Simulation summary

Compound; Symmetry; System; Functional; Remark; Result
corundum (Al2O3); -; nearest-neighbor Y_Al–Y_Al pair, charge +1, spin 1/2, about C1 symmetry, nucleus: O with 4 Al at 1.86 to 1.99 Å, 2.57 Å from the atom with the most spin; DD-PBE0 on HSE06 geometries; -; "a_iso(¹⁷O) -6.69 MHz; A_dip(¹⁷O) (A∥ = A_iso + 2A_dip) -7.38 MHz; ¹⁷O nuclear quadrupole coupling e²Qq/h 1.90 MHz; Voronoi atomic spin population ρ 0.039 electrons"
CuAu-ordered GaAlAs2; P-4m2; Ni on Ga's site, an ordered alloy; HSE06; "less sure for a partly filled d or f shell; a charge may not be stable; this method missed its lab check"; "trap level E_t − E_v (1-/2-) 1.59 eV; trap depth E_c − E_t (1-/2-) 0.25 eV"
ordered Hf0.5Zr0.5O2; Pc; nearest-neighbor Ta_Hf–Sr_Hf pair, polar orthorhombic phase, Hf and Zr in alternate (001) planes, charge -2, spin 1/2, about C1 symmetry, nucleus: O with 2 Zr at 2.09 to 2.12 Å, 1 Ta at 2.14 Å and 1 Sr at 2.33 Å, 2.14 Å from the atom with the most spin; HSE06; -; "a_iso(¹⁷O) 1.63 MHz; A_dip(¹⁷O) (A∥ = A_iso + 2A_dip) -3.62 MHz; ¹⁷O nuclear quadrupole coupling e²Qq/h 2.30 MHz; asymmetry of the EFG tensor 0.12; Voronoi atomic spin population ρ 0.038 electrons; p-projected spin magnetization within the atom's PAW sphere 0.007 electrons"
a-In–Ga–Zn–O with cation ratio In:Ga:Zn = 2:3:1; -; "In atom (neighbours O at 2.09, 2.14, 2.16, 2.21 and 2.47 Å; H at 1.96 Å; nearest metal Zn at 2.97 Å; 1.96 Å from the defect) at interstitial H (charge -1; as H on metal; nearest metals In at 2.0 Å, In at 2.0 Å, Ga at 2.6 Å, Zn at 3.2 Å and In at 3.3 Å)"; LAK on r2SCAN geometries; "such values missed their lab check, which had only other elements; a learned potential made the glass; usually not the lowest form at this charge"; "C_Q(¹¹⁵In) 207 MHz; asymmetry η_Q of the quadrupole coupling tensor 0.43"
gas-phase silylation Ni(CH2CHCH2)Cp + SiHCl3 → Ni(SiCl3)Cp + CH3CHCH2; -; -; PW6B95-D3(BJ)//ωB97X-D3(BJ); not checked against measurements; transition-state enthalpy relative to the separated reactants at 298 K for the triplet pathway 79.9 kJ mol⁻¹
wurtzite-type ZnO with cadmium substituted on 25% of the cation sites; -; (0001) film, biaxial strain ε = 0%, one quasi-random cation arrangement in a Zn36Cd12O48 cell; PBEsol; "the same calculation in r2SCAN+rVV10 missed its lab check; the gap is narrow, which makes responses unsure"; "ε_∞ perpendicular to c 6.84; ε_∞ parallel to c 6.57"
Pt on Si's site near the interface of pseudomorphic Si0.75Ge0.25 on Si(001); -; 1.9 Å on the Si side of interface 1, site bonded to 4 Si atoms; r2SCAN; "one site in one model; one charge is only metastable"; "(+2/+1) charge transition level above the VBM of Si0.75Ge0.25 -0.22 eV; (+1/0) charge transition level above the VBM of Si0.75Ge0.25 -0.04 eV; (-1/-2) charge transition level above the VBM of Si0.75Ge0.25 0.73 eV"
gaseous BCl3(PH3); -; name: trichloro(phosphine)boron; binary-encounter-Bethe (BEB) theory on G0W0 levels//ωB97X-D3(BJ); not checked against measurements; "total electron-impact ionization cross section at 100 eV 16.4 Å²; total electron-impact ionization cross section at 200 eV 12.4 Å²; total electron-impact ionization cross section at 500 eV 7.03 Å²; total electron-impact ionization cross section at 1000 eV 4.19 Å²"
wurtzite AlN; P63mc; nearest-neighbor V_N–Si_Al pair, charge +1, spin 1/2, about Cs symmetry, nucleus: Al with 3 N at 1.88 to 1.90 Å, 3.19 Å from the atom with the most spin, mean of 2 alike; HSE06; the isotropic part lacks core polarization; "aluminum-27 A-tensor principal value closest to zero 77.4 MHz; intermediate-magnitude principal value of the ²⁷Al hyperfine tensor 79.8 MHz; principal ²⁷Al hyperfine coupling of largest magnitude 102 MHz"
single Ag atom adsorbed on the Rh(111) surface at a biaxial tensile strain of 1.5%; -; -; r2SCAN+rVV10; "this method missed its lab check on metal adatoms; the slab's magnetism may be an artefact"; adatom adsorption energy, E_ads = E(slab+atom) − E(slab) − E(atom) -2.869 eV
a-In–Ga–Zn–O with cation ratio In:Ga:Zn = 2:1:2; -; "O atom (of a hydroxyl; neighbours Zn at 1.99 Å (which has 4 O), Ga at 2.05 Å (6 O), Zn at 2.08 Å (5 O); H at 0.969 Å; 0.97 Å from the defect) at interstitial H (charge +1; as a hydroxyl; nearest metals Zn at 2.3 Å, Ga at 2.5 Å, Zn at 2.5 Å, In at 2.7 Å and Ga at 2.9 Å), broadened by 1 eV, energy scale aligned to the experimental peak of ZnO"; r2SCAN with a full core hole; "not checked against measurements; a learned potential made the glass"; "σ_peak (O K-edge absorption, 1st of 4 peaks) 1.18 Mb; σ_abs at O K-edge peak 2 of 4 0.84 Mb; O K-edge absorption cross section at the 3rd of 4 peaks 0.57 Mb; absolute height of the 4th of 4 oxygen K-edge XAS peaks 0.51 Mb"
TaN; P-62m; vacancy-mediated Cu diffusion, substitutional on the Ta site, paired with a Ta vacancy, chemical potentials limited by the elemental phases or spontaneous vacancy formation, competing compounds neglected; PBEsol on r2SCAN geometries; "the same calculation in r2SCAN missed its lab check; may not be converged with the cell's size; diffusion in real samples may be far faster"; "activation energy of diffusion with equilibrium vacancies, Ta-rich 6.94 eV; activation energy of diffusion with equilibrium vacancies, N-rich 4.25 eV"
gas-phase dissociation PMe2(OiPr) → PMe(OiPr) + CH3; -; -; ωB97M-V//ωB97X-D3(BJ); not checked against measurements; bond dissociation energy (BDE) at 0 K 3.05 eV
interstitial H atom near the interface of Al2O3 with In0.5Ga0.5As(110); -; 0.1 Å into the amorphous Al2O3 from interface 2, the lower (110) face of In0.5Ga0.5As against Al2O3, bonded to 1 As at charge +1, bonded to 1 As at charge -1; HSE06; one site in one model; "total spin magnetisation in charge state 0 1 μB; shortest bond length of the H atom, to As, charge state 0 1.508 angstrom; atomic charge of H in the intrinsic atomic orbital basis, charge state 0 -0.01 e; Hirshfeld spin on the main spin-bearing atom, Ga, q = 0 0.30 μB"
interstitial Ge atom in sp²-bonded a-BN; -; energetically preferred site of each cell, arithmetic mean over cells; r2SCAN; "not checked against measurements; the glass is a bond-switching model; the guest binds to a flaw of the glass in some cells"; trap level E_t − E_v (2+/0) 0.58 eV
P63mc AlN containing 3.0×10²¹ cm⁻³ of O_N substitutional defects (6.25% of N sites); -; periodically doped with neutral impurities, r2SCAN cell parameters from before doping, excluding SOC; r2SCAN; "not checked against measurements; the sampled k-points may miss some valleys"; Fermi energy above the conduction band edge for jellium doping of the pure host to the same electron density 0.996 eV